Calculated properties

compound & case & theory & remark & result \\
\hline
gaseous GaHMe2 & name: hydridodimethylgallium & CCSD(T)//ωB97X-D3(BJ) & not checked against measurements; the ion is at best metastable & EA_adiab -0.03 eV; VDE of the anion 0.66 eV \\
gaseous (CH3)3CNHC(CH2)NC(CH3)3 & - & ωB97M-V//ωB97X-D3(BJ) & not checked against measurements & EA_adiab 1.42 eV \\
gaseous Ru(allyl)(CO) & name: (allyl)(carbonyl)ruthenium & r²SCAN-D4//ωB97X-D3(BJ) & not checked against measurements; a ground state's spin is unsure & EA_adiab 1.08 eV; VDE of the anion 1.20 eV \\
gaseous CF3C≡CH & name: 3,3,3-trifluoropropyne & r²SCAN-D4//ωB97X-D3(BJ) & this method's mean absolute error is over its lab check's limit; the ion is at best metastable & EA_adiab 0.10 eV \\
gaseous Fe(CO)2 & name: dicarbonyliron & ωB97M-V//ωB97X-D3(BJ) & not checked against measurements; the double hybrid and the other functionals disagree; a ground state's spin is unsure; spin-contaminated & EA_adiab 0.87 eV; VDE of the anion 1.02 eV \\
gaseous Sn(allyl)Me3 & name: (allyl)trimethyltin & ωB97M-V//ωB97X-D3(BJ) & not checked against measurements; the ion is at best metastable & EA_adiab -0.51 eV; VDE of the anion 0.79 eV \\
gaseous HfI & name: hafnium monoiodide & ωB97M-V//ωB97X-D3(BJ) & not checked against measurements & EA_adiab 0.81 eV \\
gaseous In(nBu) & name: butylindium & ωB97M-V//ωB97X-D3(BJ) & not checked against measurements & EA_adiab 0.18 eV \\
gaseous ZnMe(OAc) & name: (acetato)(methyl)zinc & r²SCAN-D4//ωB97X-D3(BJ) & not checked against measurements; the ion is at best metastable & EA_adiab 0.08 eV; VDE of the anion 1.16 eV \\
gaseous CH3C(CH2)(CH3)OH & - & ωB97M-V//ωB97X-D3(BJ) & not checked against measurements & EA_adiab 0.65 eV \\
gaseous CF2ClCF2Cl & name: 1,2-dichlorotetrafluoroethane & CCSD(T)//ωB97X-D3(BJ) & not checked against measurements & adiabatic EA (large bond elongation in the anion) 0.65 eV; anion vertical detachment energy (anion greatly stretched) 2.87 eV \\
gaseous Li & name: lithium atom & ωB97M-V//ωB97X-D3(BJ) & not checked against measurements & EA_adiab 0.47 eV \\
gaseous AlH2(NHMe) & name: dihydrido(methylamido)aluminium & PBE0-D3(BJ)//ωB97X-D3(BJ) & not checked against measurements; the ion is at best metastable & EA_adiab -0.02 eV; VDE of the anion 0.59 eV \\
gaseous Mo(EtCp)(CO) & name: carbonyl(ethylcyclopentadienyl)molybdenum & r²SCAN-D4//ωB97X-D3(BJ) & not checked against measurements; a ground state's spin is unsure & EA_adiab 0.90 eV; VDE of the anion 0.93 eV \\
gaseous AlH2(NMe2) & name: (dimethylamido)dihydridoaluminium & CCSD(T)//ωB97X-D3(BJ) & not checked against measurements; the ion is at best metastable & EA_adiab -0.04 eV; VDE of the anion 0.57 eV \\
gaseous F & name: fluorine atom & ωB97M-V//ωB97X-D3(BJ) & not checked against measurements & EA_adiab 3.34 eV \\
gaseous AlHMe2 & name: hydridodimethylaluminium (DMAH) & r²SCAN-D4//ωB97X-D3(BJ) & not checked against measurements; the ion is at best metastable & EA_adiab 0.17 eV; VDE of the anion 0.82 eV \\
gaseous C2H3Cl & name: chloroethylene & B2GP-PLYP-D3(BJ)//ωB97X-D3(BJ) & not checked against measurements; the ion is at best metastable & adiabatic electron affinity EA_ad (anion fragments into a weakly bound complex) -0.11 eV \\
gaseous SiEt & name: ethylsilicon & B2GP-PLYP-D3(BJ)//ωB97X-D3(BJ) & - & EA_adiab 0.81 eV \\
gaseous MoCp2H2 & name: bis(cyclopentadienyl)dihydridomolybdenum & ωB97M-V//ωB97X-D3(BJ) & not checked against measurements; the ion is at best metastable & EA_adiab -0.51 eV; VDE of the anion 0.68 eV \\
gaseous Fe(CO)2(PH3) & name: dicarbonyl(phosphine)iron & ωB97M-V//ωB97X-D3(BJ) & not checked against measurements; a ground state's spin is unsure & EA_adiab 0.76 eV \\
gaseous TeF & name: tellurium monofluoride & B2GP-PLYP-D3(BJ)//ωB97X-D3(BJ) & - & EA_adiab 2.07 eV \\
gaseous CH2=C=O & name: ketene & B2GP-PLYP-D3(BJ)//ωB97X-D3(BJ) & the ion is at best metastable & EA_adiab -0.34 eV \\
gaseous SiHF3 & name: trifluorosilane & ωB97M-V//ωB97X-D3(BJ) & the ion is at best metastable & EA_adiab -0.74 eV \\
gaseous ZrF3(PH3) & name: trifluoro(phosphine)zirconium & ωB97M-V//ωB97X-D3(BJ) & not checked against measurements; a ground state's spin is unsure & EA_adiab 0.58 eV \\
gaseous Pd(allyl)2 & name: bis(allyl)palladium & PBE0-D3(BJ)//ωB97X-D3(BJ) & not checked against measurements; the ion is at best metastable & EA_adiab -0.04 eV; VDE of the anion 0.74 eV \\
gaseous CuCp2 & name: bis(cyclopentadienyl)copper & r²SCAN-D4//ωB97X-D3(BJ) & not checked against measurements; the double hybrid and the other functionals disagree & EA (adiabatic, to the rearranged anion) 1.95 eV \\
gaseous Co(CO)2(N2) & name: dicarbonyl(dinitrogen)cobalt & ωB97M-V//ωB97X-D3(BJ) & not checked against measurements & EA_adiab 1.03 eV \\
gaseous B2H6 & name: diborane & r²SCAN-D4//ωB97X-D3(BJ) & not checked against measurements; the ion is at best metastable & EA (adiabatic, to the rearranged anion) 0.04 eV; vertical detachment energy (VDE) of the structurally rearranged anion 3.13 eV \\
gaseous Mo(allyl) & name: (allyl)molybdenum & PBE0-D3(BJ)//ωB97X-D3(BJ) & not checked against measurements; a ground state's spin is unsure & EA_adiab 0.66 eV; VDE of the anion 0.64 eV \\
gaseous MoH(CO) & name: carbonylhydridomolybdenum & r²SCAN-D4//ωB97X-D3(BJ) & not checked against measurements; a ground state's spin is unsure & EA_adiab 1.14 eV; VDE of the anion 1.42 eV \\
gaseous AlF3(NCMe) & name: (acetonitrile)trifluoroaluminium & ωB97M-V//ωB97X-D3(BJ) & not checked against measurements & EA_adiab 0.93 eV; VDE of the anion 2.60 eV \\